First-principles data

Q: What does DFT-HSE06 give for trigonal BaGaHSn [P3m1]?
A: The reciprocal of the direction-averaged inverse hole effective mass is 0.090 m_e.

Q: What does DFT-PBEsol give for tetragonal SiZr2 [P4/nmm]?
A: The calculated band-gap energy is 0.00 eV.
Experimentally, SiZr2 (tetragonal, I4/mcm) has a band gap of 0 eV (metallic, no gap).

Q: What does DFT (LDA) give for tetragonal CoIrTi8 [P4/m] (1:1 superlattice)?
A: The density of states within about 0.4 eV of the Fermi energy is 1.294 states/eV per atom.

Task: estimate the HSE03 result for a two-dimensional structure of SSb2Se2.
Answer: calculated band-gap energy 0.89 eV

Task: estimate the DFT-HSE06 result for monoclinic AgCdCuS2Se2Sn [C2] (1:1 superlattice).
Answer: median optical transition energy 4.649 eV

Q: What does DFT (LDA) give for TaOF2 [P4/mmm] (remark: doubtful: it includes the strain energy of another functional's geometry)?
A: The formation energy per atom is -3.06 eV atom⁻¹.

Task: estimate the DFT-HSE06 result for SrCaGe2O6 [Pmma] (2 + 2 superlattice).
Answer: mean atomic volume 10.7 Å³/atom

Q: What does MACE-MPA-0 (machine-learned potential) give for trigonal ordered AgAl0.5Ga0.5O2 [P-3m1] (1:1 superlattice)?
A: The formation energy per atom is -1.73 eV atom⁻¹.

Task: estimate the SCAN result for tetragonal ordered Ta0.5Nb0.5FeNi2 [P4/mmm] (1:1 superlattice) (remark: doubtful: it includes the strain energy of another functional's geometry).
Answer: formation energy per atom -0.15 eV atom⁻¹

Task: estimate the MACE-MPA-0 (machine-learned potential) result for tetragonal Bi2CoY [P4/nmm].
Answer: bulk modulus B 66 GPa

Q: What does DFT-PBEsol give for monoclinic ordered Ta0.5Nb0.5As2 [P2/m] (1:1 superlattice)?
A: The formation energy per atom is -0.56 eV atom⁻¹.

Task: estimate the DFT-r2SCAN result for tetragonal ordered Cr2As0.5P0.5 [P4/nmm] (2:2 superlattice) (remark: not the ground state).
Answer: density of states within about 0.4 eV of the Fermi energy 0.596 states/eV per atom, spin polarization P close to the Fermi level -5.49 % and maximum spin magnetic moment on a single atom 3.428 μ_B

Task: estimate the DFT-HSE06 result for KNaYb2Se4 [P-3m1] (2 + 2 superlattice) (remark: 4f levels left out).
Answer: calculated band-gap energy 2.81 eV

Task: estimate the r2SCAN+rVV10 result for monoclinic ordered Hf0.5Ti0.5Se0.5Te1.5 [Pm] (remark: doubtful: it includes the strain energy of another functional's geometry).
Answer: formation energy per atom -1.01 eV atom⁻¹

Q: What does DFT-PBEsol give for ZnPd3 [P63/mmc]?
A: The density of states within about 0.4 eV of the Fermi energy is 0.882 states/eV per atom.

Task: estimate the DFT-HSE06 result for trigonal AsCuMgPY [P3m1] (1:1 superlattice).
Answer: calculated band-gap energy 0.91 eV